1. Ac3Mg2NbO9 [No. 165]: r2SCAN magnetization M 0.00 μB per atom
2. Cu2GeS4Zr [No. 156]: PBE magnetization M 0.00 μB per atom
3. AsRhZr [No. 216]: r2SCAN+rVV10 magnetization M 0.00 μB per atom
4. AuPt4SrY4 [No. 63]: r2SCAN+rVV10 magnetization M 0.00 μB per atom